Simulation summary

According to HISS, interstitial C next to interstitial N in diamond cubic Si in Fd-3m (net spin 1 μB at charge 0 and 0 μB at charge -1) (remark: such values missed their lab check) has a vertical PL energy, conduction band electron captured by the defect at q = 0 of 0.19 eV, a vertical optical ionization energy, electron to the conduction band, initial charge state -1 of 0.43 eV, a vertical transition energy for radiative hole capture, initial charge state -1 of 0.99 eV and a vertical optical transition energy for hole ionization at q = 0 of 1.24 eV.

At the r2SCAN-D4//ωB97X-D3(BJ) level, the gas-phase formation of RhF₃ and HCl from RhClF₂ and HF by protonolysis (remark: the same calculation in ωB97M-V missed its lab check on transition metals' reaction enthalpies) shows an enthalpy of reaction at 298 K of 80.0 kJ mol⁻¹.

At the LAK on r2SCAN geometries level, a Ga atom (neighbours O at 1.88, 1.93 and 1.97 Å; H at 1.84 Å; nearest metal Ga at 2.93 Å; 1.84 Å from the defect) with the most spin in its sphere at an O vacancy with one H 3.0 Å away (charge 0; as H on metal; the missing O was bonded to 2 Ga and 2 Zn; the metals nearest to the vacant site are Ga at 1.9 Å, Zn at 2.1 Å, Ga at 2.1 Å, Zn at 3.2 Å and Ga at 3.2 Å) in amorphous Ga-Zn-O with Ga:Zn = 2:1 (remark: a learned potential made the glass; this form is never the stable one in HSE06) shows an atomic s spin population ρs in the PAW sphere of 0.121 electrons, a l = 1 projected spin population in the atom's PAW augmentation sphere of 0.102 electrons and a d-orbital spin population in the atom's PAW sphere of 0.003 electrons.

At the HSE06 level, C on N's site in BN in F-43m (net spin 0 μB at charge +1 and 1 μB at charge 0) shows an ε(+1/0) − Ev of 0.31 eV and an Ec − ε(+1/0) of 5.48 eV.

According to transition-state theory with Eckart tunneling on PW6B95-D3(BJ)//ωB97X-D3(BJ), the gas-phase abstraction Mo(PhMe)2 + H → Mo(cyclo[C(CH2)CHCHCHCHCH])(PhMe) + H2 (remark: not checked against measurements) has a log10 k at 100 °C (high-pressure limit, k in cm³ molecule⁻¹ s⁻¹) of -13.2, a log10 k at 200 °C (high-pressure limit, k in cm³ molecule⁻¹ s⁻¹) of -12.7, a log10 k at 300 °C (high-pressure limit, k in cm³ molecule⁻¹ s⁻¹) of -12.3 and a log10 k at 400 °C (high-pressure limit, k in cm³ molecule⁻¹ s⁻¹) of -12.0.

According to r2SCAN+rVV10//rev-vdW-DF2, the decomposition of surface-bound MoOCl₃ to surface-bound MoOCl₂ and Cl on Mo(110) with 10.7 coadsorbed CO per nm² (surface cell area 1.12 nm²) (remark: the same calculation in rev-vdW-DF2 missed its lab check on clean surfaces' barriers; the saddle has no imaginary mode on a rigid slab; the top lies below the separated reactants or products) has an energy of the activated complex relative to the reactant in the gas phase of -1.62 eV and a change in apparent activation energy relative to the clean surface, both measured from the gas phase of 3.95 eV.

At the r2SCAN+rVV10 level, a free-standing (111) film of 5 cation layers cut from non-polar orthorhombic (Pbcn) HfO2 (indexed on a 4.9 × 5.7 × 5.2 Å cell, with 1 HF taken up on each face per 48 Å² cell) (remark: not checked against measurements; it may have no barrier to the lower form; only metastable) shows a surface energy σ (mean of both faces, relative to the crystal and free HF at 0 K) of 0.80 J/m2, a formation energy relative to monoclinic P21/c bulk and gas-phase HF at 0 K of 360.5 meV per cation and an E_rel with respect to the lowest minimum located for this film of 55 meV per cation.

At the HSE06 level, an O-vacancy defect near the Hf₀.₅Zr₀.₅O₂(100) (orthorhombic)/Al₂O₃ (amorphous) interface (0.7 Å into the amorphous Al2O3 from interface 1, at a site bonded to 2 Al + 1 Hf, Fermi level at the VBM of orthorhombic Hf0.5Zr0.5O2, against O2 molecules) (remark: one site in one model; a lower structure may be missing; not checked against measurements) shows a ΔEf, charge state +2 of -2.71 eV.

According to G0W0@ωB97X-D3(BJ)//ωB97X-D3(BJ), gaseous W(CO)4(CNMe) (name: tetracarbonyl(methyl isocyanide)tungsten) (remark: not checked against measurements) has a binding energy of occupied level 7, counted from the highest, with levels of like energy grouped of 14.2 eV, a binding energy of occupied level 8, counted from the highest, with levels of like energy grouped of 14.8 eV, a binding energy of occupied level 9, counted from the highest, with levels of like energy grouped of 14.8 eV, a binding energy of occupied level 10, counted from the highest, with levels of like energy grouped of 15.2 eV, a binding energy of occupied level 11, counted from the highest, with levels of like energy grouped of 15.8 eV and a binding energy of occupied level 12, counted from the highest, with levels of like energy grouped of 16.9 eV.

According to transition-state theory on r2SCAN+rVV10, an isolated Cl atom on unsupported monolayer WSe₂ (1H phase) with one upper-surface Se vacancy (remark: not checked against measurements; bonds of the sheet break open; the atom probably desorbs more easily than it passes; rough, by a factor of ten or more; no tunnelling) has a log10 k_pen (s⁻¹), from where it lands from above, 25 °C of -107.1, a log10 of the prefactor for crossing the barrier through the sheet in s⁻¹ (from where it lands from above, 25 °C) of 12.5, a log10 k_pen (s⁻¹), from where it lands from above, 400 °C of -40.4 and a log10 of the prefactor for crossing the barrier through the sheet in s⁻¹ (from where it lands from above, 400 °C) of 12.6.

At the transition-state theory on rev-vdW-DF2//r2SCAN+rVV10 level, the reaction Ga(CH3)3(g) + NH2* → NH(Ga(CH3)2)* + CH4(g) (exchange with a surface group; the two bonds swap partners) at a surface Al atom on otherwise clean AlN(10-10) (a neighbouring N bears H, 1.23 nm² cell) (remark: not checked against measurements; other bonds change too; the reference surface relaxed to a lower form; the surface rearranged as it relaxed) shows a log10 of the reaction rate per free site in s⁻¹ from the gas at 1 Torr and 1100 °C of 3.0, a log10 of the reaction rate per free site in s⁻¹ from the gas at 1 Torr and 1350 °C of 2.6 and a log10 of the reaction rate per free site in s⁻¹ from the gas at 1 Torr and 1600 °C of 2.3.

At the r²SCAN level, a Zn atom (bonded to 5 O; to 4 O without the defect; 3.12 Å from the defect) at an O vacancy with one H 4.6 Å away (charge -1; as H on metal; the missing O was bonded to 3 In and 1 Zn; the metals nearest to the vacant site are In at 1.7 Å, In at 2.3 Å, In at 2.5 Å, In at 2.5 Å and Zn at 3.5 Å) in amorphous In-Zn oxide (In:Zn = 1:1) (remark: not checked against measurements; a learned potential made the glass; it may ionize in a larger cell; metals trap two of the electrons, and in HSE06 such forms are almost never as stable as charge +1; without the cell's charged background, about 0.2 eV higher per unit of positive charge; with the core hole its sign may differ) shows an initial-state zinc 1s core-electron binding energy minus its mean value in the film without defects of -0.46 eV and an initial-state zinc 1s core-electron binding energy minus that of the same atom without the defect of -0.32 eV.